Calculated properties

RuLiC2O6 in R-3, no. 148 by PBEsol => transverse speed of sound in a polycrystal 3.342 km/s, elastic Debye temperature 529.2 K
MgZrRhIn intermetallic in F-43m, no. 216 by HSE06 => volume 17.8 Å³ per atom
delafossite ScCuO2 in R-3m, no. 166 by PBEsol+U => shear modulus (Hill average) 44.56 GPa, Young's modulus (Hill average) 121.2 GPa, elastic constant C11 218.6 GPa, elastic constant C12 71.14 GPa, elastic constant C13 99.54 GPa
lanthanum copper nitride LaCuN3 in R-3m, no. 166 by AM05 => density of states within about 0.4 eV of the Fermi level 0.712 states/eV per atom